Computed values

## In2Te3 [I41md], Sn on In's site
r2SCAN+rVV10 with HSE06 band edges results
number of unpaired electrons (q = +1): 0.00
number of unpaired electrons (q = 0): 1
number of unpaired electrons (q = -1): 0.00

## skutterudite Co2Ge3S3 [R-3]
r2SCAN meta-GGA results
Co–S nearest-neighbor distance: 2.23 Å
Co–Ge nearest-neighbor distance: 2.29 Å

## Ga4Sb3As [P-43m, cubic], (100) slab, terminated by half a layer of SbAs, with 2 Ga beneath, from the bulk band edges
r2SCAN+rVV10 results
electron affinity χ: 4.66 eV

## MgZn2O3 [Imm2, orthorhombic], N_O, site 4d at 0 0.17 0.75
r2SCAN with HSE06 band edges results
number of unpaired electrons (q = +1): 2
number of unpaired electrons (q = 0): 1
number of unpaired electrons (q = -1): 0.00

## Cd3SeS2 [Fdd2, orthorhombic], V_Cd, site 16b at 0.01 0.08 0.5
r2SCAN+rVV10 with HSE06 band edges results
remark: further charges may be stable
ZPL energy for electron capture by the -1 charge state: 0.80 eV
d_FC (electron capture, initial charge state -1): 0.53 eV
mean phonon energy E_ph for capture of an electron by the -1 charge state: 16 meV
lower-bound estimate of the Huang–Rhys parameter S for electron trapping in charge state -1: 33.5
classical CC-diagram barrier to nonradiative electron trapping by a defect of charge -1: 0.03 eV

## CrGeSe4 [C2/m, monoclinic]
r2SCAN+rVV10 results
layer exfoliation energy: 20.4 meV/Å^2
E_exf: 75 meV/atom
exfoliation energy from a more stable stacking: 21.6 meV/Å^2
single-layer electronic density of states at the Fermi energy: 0.36 per eV per atom
Φ_monolayer: 6.10 eV

## CmTeI [Pmmn, orthorhombic]
r2SCAN+rVV10 results
depth of the monolayer conduction band minimum below the vacuum level: 4.07 eV
geometric thickness of one layer (without vdW radii): 6.79 Å
layer strain upon isolation from the bulk: -0.2 %
centre-to-centre layer separation in the crystal: 8.69 Å
shortest interlayer contact: 4.28 Å

## RbZn4(BO3)3 [P2/c], O vacancy, site 4g at 0.04 0.25 0.89
DD-RSH-CAM results
remark: further charges may be stable
(+2/0) charge transition level above the VBM: 4.04 eV
(+2/0) charge transition level below the CBM: 3.26 eV

## NaPbB5O9 [P2_1/c, monoclinic], Tl_Pb
HSE06 hybrid DFT results
(+1/0) charge transition level above the VBM: 1.85 eV
(+1/0) charge transition level below the CBM: 4.10 eV
(0/-1) charge transition level above the VBM: 1.89 eV
(0/-1) charge transition level below the CBM: 4.05 eV

## Ru2Ge3 [P-4c2, tetragonal], (100) slab, Ge-terminated, with Ge and 2 Ru beneath, from the bulk band edges
HSE06 hybrid DFT results
electron affinity χ: 3.82 eV

## Sr2ZnBiN [P2_1/m, monoclinic], (100) slab, N-terminated, with 2 Sr beneath
r2SCAN+rVV10 results
bulk CBM minus lowest unoccupied surface-state energy: 0.12 eV
mean of the two principal surface stresses (tension positive): 1.0 N/m

## caesium selenocyanate (CsSeCN) [Pnma, orthorhombic], (001) slab, Se-terminated, with Cs beneath, from the bulk band edges
HSE06 hybrid DFT results
ionization potential: 5.76 eV

## Y2NiAs2 [P6_3/mmc, hexagonal], (10-10) slab, terminated by As (out of Y2As), with 2 Y (out of Y2As) and Ni2As2 beneath
r2SCAN meta-GGA results
surface energy: 1.32 J m-2

## CuZn2AlSe4 [I-42m, tetragonal], V_Cu, in the growth that favours it most
r2SCAN with HSE06 band edges results
formation energy (charge 0, Fermi level at VBM): 0.88 eV
formation energy (charge -1, Fermi level at VBM): 0.99 eV

## rock salt manganese monoselenide, (311) slab, terminated by half a layer of Se, with Mn beneath
r2SCAN meta-GGA results
mean of the two principal surface stresses (tension positive): 0.7 N/m

## Ca3MgTe4 [Cmmm, orthorhombic], (010) slab, CaMgTe2-terminated, with Ca2Te2 beneath, from the bulk band edges
r2SCAN+rVV10 results
electron affinity χ: 3.03 eV

## α-quartz silicon(IV) oxide [P3_221, trigonal], Ga_Si-N_O associate
HSE06 hybrid DFT results
(+1/0) charge transition level above the VBM: 1.86 eV
(+1/0) charge transition level below the CBM: 5.92 eV
(0/-1) charge transition level above the VBM: 2.95 eV
(0/-1) charge transition level below the CBM: 4.83 eV
(-1/-2) charge transition level above the VBM: 5.44 eV
(-1/-2) charge transition level below the CBM: 2.35 eV

## Ag2GaAlTe4 [I-4, tetragonal], vanadium replacing gallium
r2SCAN+rVV10 with HSE06 band edges results
number of unpaired electrons (q = +1): 1
number of unpaired electrons (q = 0): 2
number of unpaired electrons (q = -1): 3

## Ca5(BO3)3F [Cm, monoclinic], V_F
r2SCAN with HSE06 band edges results
(+1/0) charge transition level above the VBM: 3.44 eV
(+1/0) charge transition level below the CBM: 2.60 eV
(0/-1) charge transition level above the VBM: 5.13 eV
(0/-1) charge transition level below the CBM: 0.92 eV

## orthorhombic disilicon dinitride oxide [Cmc2_1, orthorhombic], interstitial vanadium diffusion, charge state +2, unpaired electrons: 3
r2SCAN meta-GGA results
E_m along [0 0 1]: 0.70 eV

## BiS2 [C2/m], (110) surface, ending in Bi over S, from the bulk band edges
r2SCAN+rVV10 results
electron affinity χ: 3.79 eV

## thulium oxide iodide (TmOI) [P4/nmm, tetragonal], Tm_i, in the growth that favours it most
r2SCAN+rVV10 with HSE06 band edges results
formation energy (charge +3, Fermi level at VBM): -4.00 eV
formation energy (charge +2, Fermi level at VBM): -2.39 eV
formation energy (charge +1, Fermi level at VBM): 0.55 eV
formation energy (charge 0, Fermi level at VBM): 3.88 eV
formation energy (charge -1, Fermi level at VBM): 7.63 eV

## distrontium stannate (Sr2SnO4) [Cmce, orthorhombic], F_O, site 8f at 0 0.16 0.05, in the growth that favours it most
r2SCAN with HSE06 band edges results
formation energy with the Fermi level at midgap: -0.09 eV

## AgAlP2S6 [Fdd2, orthorhombic], V_Al
r2SCAN with HSE06 band edges results
remark: further charges may be stable
number of unpaired electrons (q = 0): 1
number of unpaired electrons (q = -3): 0.00